Calculations on a Li-on-Cu substitution (LiCu) in Al6Cu2Ru (P-3m1, #164) (substituted fraction x = 1/8) with r²SCAN yield a density of states within about 0.4 eV of the Fermi energy of 0.370 states/eV per atom.

Calculations on Hf2OP3Zr2 (Cmmm, #65) with LDA yield a density of states within about 0.4 eV of the Fermi energy of 0.511 states/eV per atom.

With r²SCAN, we obtain for Ta3CrAl2C2 (P3m1) a density of states within about 0.4 eV of the Fermi energy of 0.414 states/eV per atom.

Calculations on Ni5PdSe8 (F-43m, #216) with r²SCAN yield a density of states within about 0.4 eV of the Fermi energy of 0.578 states/eV per atom.

Calculations on Co5Te6 (R-3, #148) with HSE06 (remark: doubtful: a missing or small moment may come from starting with too little spin, or none) yield a density of states within about 0.4 eV of the Fermi energy of 0.388 states/eV per atom.

With HSE06, we obtain for MAX-phase CGaTi2 a density of states within about 0.4 eV of the Fermi energy of 0.271 states/eV per atom.

With HSE06, we obtain for a neutral Li interstitial (Li_i) in Ag2I6Tc (R-3, #148) (36-atom host supercell) a density of states within about 0.4 eV of the Fermi energy of 0.568 states/eV per atom.

With HSE06, we obtain for Ti substituting for V in VIr3 (Pm-3m) (1 in 8) a density of states within about 0.4 eV of the Fermi energy of 0.336 states/eV per atom.

Calculations on a neutral Zn vacancy (next to 1 Al and 1 Zn) in Sr3Zn3Al (P-1) (28-atom cell) with HSE06 yield a density of states within about 0.4 eV of the Fermi energy of 0.592 states/eV per atom.

With PBEsol, we obtain for Al3V5 (C2/m, #12) a density of states within about 0.4 eV of the Fermi energy of 0.905 states/eV per atom.

Calculations on Ca2Zn3 (P4/mbm) with v2-sregTM yield a density of states within about 0.4 eV of the Fermi energy of 0.702 states/eV per atom.

With r2SCAN+D3(BJ)-ATM+SOC, we obtain for Au2Ba3In7 (R-3m, #166) a density of states within about 0.4 eV of the Fermi energy of 0.466 states/eV per atom.